Crystal & Symmetry & Case & Method & Remark & Result \\
\hline
Ca2BiAs & P4/mmm & (1 1 0) surface, 10.0 Å thick & HSEsol & doubtful: it includes the strain energy of another functional's geometry & surface energy γ 0.62 J/m^2 \\
Ba2SnPb3Te6 & Cm & - & hybrid DFT (HSE06) & doubtful: it includes the strain energy of another functional's geometry & alloy formation enthalpy from the P-3m1 parent compounds BaPb2Te3 and BaSn2Te3 0.798 meV per atom \\
AuIn2Sn2Sb & R-3m & (11-20) surface, 5.4 Å film & HSEsol & doubtful & density of states within about 0.2 eV of the Fermi energy 0.494 states/eV per atom \\
KHSe3 & P-1 & (1 0 0) surface, 18.9 Å thick & HISS & - & electron affinity χ 3.49 eV \\
Mo2S3Te & C2/m & neutral Mo-on-Te antisite, 24-atom cell & r2SCAN50 & - & computed largest energy gap near the Fermi level 2.737 eV; computed E_LUMO − E_HOMO 2.737 eV; total spin magnetic moment of the cell 2 Bohr magnetons; highest spin magnetic moment among all atomic sites 3.102 Bohr magnetons \\
Ca3Cu2Ga9 & Immm & Si substituting for Ga (6-fold site), 11.1% Si & hybrid DFT (HSE06) & - & density of states within about 0.4 eV of the Fermi energy 0.246 states/eV per atom \\
Mn3FeSe4F4 & P3m1 & - & r2SCAN+rVV10 & doubtful: it includes the strain energy of another functional's geometry & E_f -1.46 eV per atom \\
ZrCoSi & P21/m & (010) surface, 5.7 Å film & SG4 & - & density of states within about 0.2 eV of the Fermi energy 0.913 states/eV per atom \\
La2Pt3AuSi4 & P-4m2 & neutral La interstitial, 30-atom cell, from the pure elements & vdW-DF3-opt1 & doubtful: it includes the strain energy of another functional's geometry & formation enthalpy 4.39 eV \\
NaLiWO4 & R3 & - & hybrid DFT (HSE06) & doubtful: it includes the strain energy of another functional's geometry & alloy formation enthalpy from the R-3 parent compounds Li2WO4 and Na2WO4 1.620 meV per atom \\
BaNi2Si & - & (100)-oriented slab, around 10 angstroms thick, outermost barium swapped out for strontium & DFT (PBEsol) & - & work function φ 3.32 eV \\
In2AsBi & I-42d & (1 1 0) surface, 4.6 Å thick & sX-LDA & - & VBM depth below vacuum 5.08 eV \\
NaC & Immm & (0 1 0) surface, 16.2 Å thick & WC & doubtful: it includes the strain energy of another functional's geometry & surface energy γ 0.51 J/m^2 \\
In5Sn & R32 & (10-10) surface, 6.6 Å thick & DFT-LDA & - & work function φ 4.00 eV \\
Co2AlSi & P4/mmm & (110) surface, 7.6 Å film & DFT (r2SCAN) & - & surface energy γ 2.11 J/m^2 \\
Ba2AlTe4 & P21/m & neutral vacant Ba site (Va_Ba) (9-fold site), 28-atom host supercell & r2SCAN+D3(BJ) & doubtful & density of states within about 0.4 eV of the Fermi energy 0.037 states/eV per atom \\
Ta5NbW3Ru3 & Pm & neutral vacant W site (Va_W) (site 3 of 3), 24-atom host supercell & DFT (r2SCAN) & doubtful: the average over energy may be far from the value at the Fermi level itself, and can even change the other way & density of states within about 0.4 eV of the Fermi energy 0.431 states/eV per atom \\
PdRhRu12 & P2/m & - & WC & - & density of states within about 0.4 eV of the Fermi energy 1.103 states/eV per atom \\
Hf2SeTe3 & P-3m1 & - & rVV10 & - & computed E_LUMO − E_HOMO 0.000 eV \\
SrAg2SeTe & P3m1 & (11-20) surface, 9.0 Å thick & DFT (r2SCAN) & - & VBM depth below vacuum 4.55 eV \\
KOsOBr4 & C2/m & 2D slab, 2-layer-thick film & r2SCAN+D3(BJ) & doubtful & magnetization M 0.03 μ_B/atom \\
HfZrTiPdNi3As4 & P1 & neutral vacant As site (Va_As) (7-fold site), 33-atom host supercell, chemical potentials taken from the elemental phases & DFT-LDA & doubtful: it includes the strain energy of another functional's geometry & formation enthalpy 4.37 eV \\
TiVC & I41md & (110) surface, 8.5 Å film & vdW-DF-cx & - & work function φ 3.88 eV \\
ZrTa2Si2 & P4/mbm & (1 0 0) surface, 10.3 Å thick & r2SCAN+D3(BJ)-ATM+SOC & - & work function φ 4.35 eV \\